Simulation summary

formula; space group; method; remark; formation enthalpy [eV per atom]
Cd5HgO6; C2/m; PBEsol; -; -0.9
Na4AuBr2Cl; P2/m; LDA; -; -1.5
MgSnZn2O4; Pmm2; vdW-DF2; -; -2.0
Li2MgIr3Ni3Ga3; Imm2; r2SCAN; -; -0.4
ScAgIn2; Fm-3m; HSE06; -; -0.2
NaIn3P2Se2; P-4m2; r2SCAN; -; -0.7
Ba3Ca2SnS6; C2; HSE06; doubtful: it includes the strain energy of another functional's geometry; -1.9
CaMg6La; P-6m2; r2SCAN+SOC; doubtful: it includes the strain energy of another functional's geometry; -0.1